| crystal | symmetry | system | theory | remark | substitution energy [eV] |
|---|---|---|---|---|---|
| CuAlTe2 | I-42d | Ge substituting for Te, 1 in 16 | DFT-PBEsol | - | 1.91 |
| O4 Sn1 Zn2 | Cmmm | phosphorus at the oxygen position (P(O)) (3-fold site), sublattice concentration 1/16 | MACE-MPA-0 (machine-learned potential) | - | 4.32 |
| C3 Nb5 W1 | P3m1 | zirconium at the tungsten position (Zr(W)), sublattice concentration 1/4 | r²SCAN+SOC | - | -0.99 |
| Mo13 Ta3 | Amm2 | hafnium at the tantalum position (Hf(Ta)) (site 1 of 2), sublattice concentration 1/6 | vdW-DF2 | doubtful: it includes the strain energy of another functional's geometry | 0.16 |
| Cu2 Ge1 S3 | Imm2 | magnesium at the copper position (Mg(Cu)), sublattice concentration 1/10 | DFT-r2SCAN | - | -1.62 |
| FrNa2SbS4 | I-42m | Sn substituting for Sb, 1 in 4 | DFT-r2SCAN | - | 0.65 |
| MgCdSi2P4 | I-4 | Zn substituting for Cd, 1 in 4 | PET-OMat-S (machine-learned potential) | - | -0.23 |
| A15 Cr₃Ge | - | cadmium at the chromium position (Cd(Cr)), sublattice concentration 1/24 | DFT-PBEsol | - | 3.44 |
| Cs2Li3GaO4 | Ibam | Na substituting for Li (site 2 of 2), 1 in 12 | DFT-PBEsol | - | 1.20 |
| Pb6SSe2Te3 | P3m1 | P substituting for Se (site 2 of 2), 1 in 8 | DFT-HSE06 | doubtful: it includes the strain energy of another functional's geometry | 2.10 |
| Be1 La3 Lu1 S7 | P6₃ | bromine at the sulfur position (Br(S)) (site 1 of 3), sublattice concentration 1/14 | PET-OMat-S+D3(BJ) (machine-learned potential) | - | 0.19 |
| Al1 N7 Sc5 Y1 | Cm | phosphorus at the nitrogen position (P(N)) (site 2 of 7), sublattice concentration 1/14 | r²SCAN+D3(BJ) | - | 2.32 |
| Pt2 S5 Se3 Sn2 | Pm | phosphorus at the sulfur position (P(S)) (site 2 of 5), sublattice concentration 1/10 | r²SCAN+D3(BJ)-ATM | - | 1.73 |
| Sc3SiTe2 | C2/m | P substituting for Te (site 2 of 3), 1 in 12 | DFT-PBEsol | - | -0.16 |
| Pd1 Rh2 | I4/mmm | ruthenium at the rhodium position (Ru(Rh)), sublattice concentration 1/18 | DFT (LDA) | doubtful: it includes the strain energy of another functional's geometry | -0.01 |
| W2STe3 | Pmn21 | P substituting for S, 1 in 4 | DFT-HSE06 | doubtful: it includes the strain energy of another functional's geometry | 1.43 |